First-principles data

At the SOGGA11 level, Ba₂Ca₄AlPb (P1̄) (remark: doubtful: it includes the strain energy of another functional's geometry) shows an E_f of -0.33 eV/atom.
According to WC, ordered BaSn₀.₅Ge₀.₅O₃ (P2₁) (remark: doubtful: it includes the strain energy of another functional's geometry) has an E_f of -2.21 eV/atom.